ordered Sc₀.₅Al₀.₅N in R3̄m, No. 166, at 10 GPa; GAM; volume 9.6 Å3/atom
Sc8Zr2ZnHg in I4/mmm; HSE06; mean density of states in a window of roughly ±0.4 eV centred on E_F 0.961 states/eV per atom
Ga2S2Te in Cc, -1.5% uniaxial strain along [100]; PBEsol; volume 24.9 Å3/atom
SnCdCu₂Se₃S in Cm, No. 8; PET-OMat-S (machine-learned potential); E_form -0.38 eV atom⁻¹
zinc hexafluorostannate in R3̄, No. 148; PBEsol; lowest q = 0 optical phonon frequency ν_opt (minus sign if imaginary) 104.6 cm^-1; orientationally averaged electronic relative permittivity ε_r,∞ 2.397; n_∞ (orientational average) 1.548; birefringence (n_e − n_o) 0.013
YLaRbKTeS₃ in Pm, No. 6; HISS (remark: doubtful); electron band mass 0.63 mₑ
AlB2-type zirconium boride; PBEsol; E_form -1.08 eV atom⁻¹; vs experiment: formation enthalpy = -1.1145 eV/atom (298 K)
BeK₂O₂ in I4/mmm, No. 139; HSE06; lattice constant a 3.917 Å; lattice parameter c 12.06 Å; D_calc 2.138 g/cc; average distance from each atom to its closest neighbor 1.932 Å